First-principles data

compound & space group & case & method & remark & result \\
\hline
ordered W$_{0.5}$Mo$_{0.5}$Ge$_{0.5}$Si$_{1.5}$ & P4mm, tetragonal & indium dopant on a silicon site (next to 1 Ge, 4 Mo, 4 Si and 1 W), 16.7% In-doped, under +0.75% (001) epitaxial strain & TPSS & - & DOS near E$_{F}$ (about ±0.4 eV) 0.271 states/eV per atom \\
(101) LaCr$_{2}$P$_{2}$ surface & I4/mmm, tetragonal & 10.7 Å thick layer & HSE06 & - & DOS near E$_{F}$ (about ±0.2 eV) 0.308 states/eV per atom; spin polarization near E$_{F}$ -26.77 %; maximum local spin moment 3.421 μ_B \\
ZrSnPtS$_{6}$ & P3m1, trigonal & indium dopant on a zirconium site, 1/4 substitution & EV93 & - & calculated largest E$_{g}$ near the Fermi energy 1.019 eV; calculated gap between the highest occupied and lowest unoccupied levels 0.000 eV \\
(001) TaMo$_{2}$Si$_{6}$ surface & C2/m, monoclinic & 9.0 Å thick layer & PBEsol & - & DOS near E$_{F}$ (about ±0.2 eV) 0.542 states/eV per atom \\
orthorhombic perovskite ZnGeO$_{3}$ & - & phosphorus dopant on a zinc site, 25% P doping & r2SCAN & - & length of lattice vector a 5.513 Å; b 7.249 Å; cell parameter along the c axis 5.177 Å; average distance from the dopant site to its 4 nearest neighbors 1.913 Å \\
ordered Zr$_{0.5}$Ti$_{0.5}$SSe & Cm, monoclinic & - & optB86b-vdW & doubtful: it includes the strain energy of another functional's geometry & ΔH$_{f}$ -1.41 eV per atom \\
Ta$_{17}$RuC$_{9}$ & R3m, rhombohedral & - & PBEsol & - & DOS near E$_{F}$ (about ±0.4 eV) 0.346 states/eV per atom \\
Pb$_{4}$SnSe$_{2}$Te$_{3}$ & C2/m, monoclinic & - & PBEsol & doubtful: it relaxed to a cell whose proportions differ from the given one's by over 8% & C13 37.52 GPa; C33 68.85 GPa; C44 46.84 GPa; ν$_{VRH}$ 0.253; v$_{L}$ (polycrystal) 3.283 km/s; polycrystalline shear wave velocity 1.889 km/s \\
Sn$_{4}$PtS$_{10}$ & C2/m, monoclinic & - & N12 & - & calculated energy gap 1.46 eV \\
Fe$_{6}$Ge$_{2}$P & P$\bar{6}$2m, hexagonal & - & r2SCAN & - & average volume per atom 12.0 A^3/atom \\
(11$\bar{2}$0) IrB$_{3}$ surface & P$\bar{6}$m2, hexagonal & 4.4 Å thick layer & r2SCAN & - & DOS near E$_{F}$ (about ±0.2 eV) 0.370 states/eV per atom \\
(110) MgTi$_{4}$Rh$_{5}$ surface & P4/mmm, tetragonal & 6.6 Å thick layer & optB88-vdW & doubtful: it includes the strain energy of another functional's geometry & E$_{surf}$ 1.85 J m⁻² \\
Fe3Co4Pt & I4/mmm & neutral Co vacancy, 32-atom cell & PBEsol & doubtful: the result may have an error that comes from the set-up or the analysis & average outward displacement of the defect's nearest neighbors -0.039 Å \\
NbW$_{2}$S$_{3}$Se$_{3}$ & P3m1, trigonal & vanadium dopant on a niobium site, 1/4 substitution & PBEsol+DMFT & - & largest persistent d-electron local moment in the paramagnet 0.849 μ_B; instantaneous d-shell moment (maximum over sites) 1.949 μ_B \\
BaNi$_{2}$Ga$_{2}$ & Cmcm, orthorhombic & neutral barium vacancy, pure-element reservoirs, 30-atom supercell & BEEF-vdW & doubtful: it includes the strain energy of another functional's geometry & formation energy E$_{f}$ 2.88 eV \\
Ba2Pb2Ta3NbO12 & I4mm & - & MACE-MPA-0 (machine-learned potential) & - & B$_{0}$ 167 GPa \\
Au3In5Sn & - & (010) film, about 14 Å thick ({110} on the underlying cubic axes), with Al for the outermost In & HSE06 & - & DOS near E$_{F}$ (about ±0.2 eV) 0.325 states/eV per atom \\
CaScCuSe$_{3}$ & Cmcm, orthorhombic & platinum dopant on a copper site, 1/6 substitution & OFR2 & doubtful: it includes the strain energy of another functional's geometry & substitution energy E$_{sub}$ 0.99 eV \\
TaCu4Zn5 & P4/mmm & neutral Cu-on-Ta antisite, 40-atom cell & BEEF-vdW & - & DOS near E$_{F}$ (about ±0.4 eV) 0.307 states/eV per atom \\
Ba$_{5}$V$_{5}$O$_{14}$ & P$\bar{3}$m1, trigonal & bismuth dopant on a vanadium site (site 2 of 3), 1/5 substitution & r2SCAN & doubtful & substitution energy E$_{sub}$ 4.89 eV \\
(100) MgZr$_{2}$Sn surface & I4/mmm, tetragonal & 6.5 Å thick layer & WC & - & WF 3.31 eV \\
MgRh$_{2}$Si & P4/mmm, tetragonal & mercury dopant on a magnesium site, 1/8 substitution & r²SCAN+SOC & - & DOS near E$_{F}$ (about ±0.4 eV) 0.292 states/eV per atom \\
TiAuAl & - & (11$\bar{2}$0) surface slab, approximately 11 Å thick & HISS & - & WF 4.66 eV \\
(010) Bi$_{2}$SSe$_{2}$ surface & Pnma, orthorhombic & 6.1 Å thick layer & HSE12 & - & calculated minimum vertical band gap 2.330 eV \\